## α-cristobalite SiO2(101) slab bearing 4.9 single silanols (≡Si-OH) per square nanometer of surface, band of the O-H stretch of weakly hydrogen-bonded OH bonded to Si (the higher in wavenumber of 2 such; 2 modes per cell) at the reacting site before the step O-H* + Si(nPr)(OMe)3 → O-Si(OMe)3* + C3H8, 1.6 nm² supercell
r2SCAN+rVV10 results
remark: such values missed their lab check in r2SCAN+rVV10; rough for a hydrogen-bonded group
anharmonicity-corrected wavenumber (Morse model): 3582 cm^-1